WC predicts that ordered SnGe0.5Si1.5N4 [Cc, no. 9] has a computed band gap of 2.0 eV.
r²SCAN0 gives an antimony substitutional on germanium (site 2 of 2) in ordered Sn0.25Ge0.75O2 [C2, no. 5] (1/6 substitution) (remark: doubtful) a computed max. energy gap near EF of 2.581 eV.
HSE06 predicts that a zinc substitutional on beryllium in BeHgS2 [I-42d, no. 122] (1/8 substitution) (remark: doubtful: it includes the strain energy of another functional's geometry) has an energy of substitution of 0.5 eV.
r2SCAN gives Hf2ZrIrAu2Al3(010) surface [Amm2, no. 38] (11.6-Å-thick slab) a surface energy γ of 2.0 J m-2.
r2SCAN predicts that a gallium substitutional on silicon in wurtzite-stannite Cu2CdSiS4 (1/4 substitution) has a lattice parameter along the a axis of 7.609 Å, a lattice constant b of 6.487 Å, a c of 6.264 Å, a mean distance between the dopant and its 4 nearest neighbours of 2.270 Å and a change in average atomic volume of 1.109 %.
r²SCAN+SOC predicts that PdPt2NiGe2 [P3m1, no. 156] has a mean density of states in a window of roughly ±0.4 eV centred on EF of 0.347 states/eV per atom.
sX-LDA predicts that ordered Mg0.5Cd0.5S0.5Se0.5(100) surface [Pmn21, no. 31] (10.4-Å-thick slab) (remark: doubtful: it includes the strain energy of another functional's geometry) has a surface energy γ of 0.5 J m-2.
LC-ωPBE predicts that a tin substitutional on selenium in zinc blende mercury selenide (12.5% Sn-doped) has a computed HOMO-LUMO gap of 0.000 eV.
r2SCAN gives P substituting for N in BN [F-43m] (1 in 27) an energy of substitution of 7.1 eV.
HISS gives Sc2Al3Ge2(100) surface [C2/m, no. 12] (14.4-Å-thick slab) a computed band gap of 0.0 eV.
r2SCAN gives BaCa3Co2Na2N2 [Fmmm] a crystal density of 3.595 g/cm³, a mean distance to the closest neighbouring atom of 2.432 Å, a lattice parameter along the a axis of 7.162 Å, a lattice constant b of 10.56 Å, a c of 10.97 Å and an avg. distance from Ba to its 2 NNs of 2.832 Å.
r2SCAN predicts that a phosphorus substitutional on carbon in Mg2Ti4CN [P-3m1, no. 164] (1/4 substitution) has a mean density of states in a window of roughly ±0.4 eV centred on EF of 0.626 states/eV per atom.